{"formula": "VFr₂OF₅", "sg": "I4mm", "xc": "DFT-PBEsol", "shear modulus (Hill average) [GPa]": 5.74, "Young's modulus (Hill average) [GPa]": 15.41, "elastic constant C11 [GPa]": 24.29, "elastic constant C12 [GPa]": 12.64, "elastic constant C13 [GPa]": 12.67}